DFT (r2SCAN) run on HfLiNi [No. 107] finished: density of states within about 0.2 eV of the Fermi energy = 0.382 states/eV per atom, mean Fermi velocity ⟨vF⟩ = 4.483 10⁵ m/s, direction-averaged ωp = 3.860 eV, basal-plane Drude plasma energy ħω_p = 4.052 eV, free-carrier plasma energy in the c direction = 3.445 eV, ρ × λ (directional average) = 16.17 10⁻¹⁶ Ω m²
WC run on ZrPtZnIn [No. 216] finished: density of states within about 0.2 eV of the Fermi energy = 0.421 states/eV per atom, mean Fermi velocity ⟨vF⟩ = 5.554 10⁵ m/s
HSEsol run on TaCo [No. 221] (remark: not the ground state) finished: density of states within about 0.2 eV of the Fermi energy = 0.199 states/eV per atom, degree of spin polarisation around EF = 29.11 %, maximum local spin moment = 1.860 Bohr magnetons
SCAN run on MgY2Ag [Fm-3m] finished: density of states within about 0.2 eV of the Fermi energy = 0.871 states/eV per atom, mean Fermi velocity ⟨vF⟩ = 3.664 10⁵ m/s
DFT-PBEsol run on TaWRu4Ag2 [No. 12], cell parameters taken from TaWRu4Ir2 finished: density of states within about 0.2 eV of the Fermi energy = 0.715 states/eV per atom
DFT (LDA) run on RbPTe3 [No. 71] finished: density of states within about 0.2 eV of the Fermi energy = 0.406 states/eV per atom
GAM run on V3NbN4 [No. 25] finished: density of states within about 0.2 eV of the Fermi energy = 0.143 states/eV per atom
OFR2 run on TaCr2 [No. 227] finished: density of states within about 0.2 eV of the Fermi energy = 0.938 states/eV per atom
HISS run on InP3Sb4 [No. 8], cell parameters taken from InB3Sb4 finished: density of states within about 0.2 eV of the Fermi energy = 0.348 states/eV per atom
SCAN+rVV10 run on Ti3MoSi2 [No. 164], cell parameters taken from Ti3MoAl2 finished: density of states within about 0.2 eV of the Fermi energy = 0.732 states/eV per atom
HISS run on ordered RuGa0.5Al0.5 [No. 225], cell parameters taken from Co2GaAl finished: density of states within about 0.2 eV of the Fermi energy = 0.493 states/eV per atom, mean Fermi velocity ⟨vF⟩ = 7.617 10⁵ m/s
rVV10 run on Hf3S4Te2 [No. 164] finished: density of states within about 0.2 eV of the Fermi energy = 0.259 states/eV per atom, Hill shear modulus = 20.65 GPa, Young's modulus (Voigt–Reuss–Hill average) = 51.52 GPa, c11 = 101.6 GPa, c12 = 20.14 GPa, c13 = 12.78 GPa
vdW-DF-cx run on CaAl3Ge [Cm], on the lattice of CaGa3Ge finished: density of states within about 0.2 eV of the Fermi energy = 0.294 states/eV per atom
vdW-DF3-opt1 run on TaSc2Ru3 [No. 123] finished: density of states within about 0.2 eV of the Fermi energy = 0.297 states/eV per atom
mBEEF run on La2Al2Se [No. 166] finished: density of states within about 0.2 eV of the Fermi energy = 0.417 states/eV per atom
r2SCAN+SOC run on GeIn2Te4 [No. 166] finished: density of states within about 0.2 eV of the Fermi energy = 0.194 states/eV per atom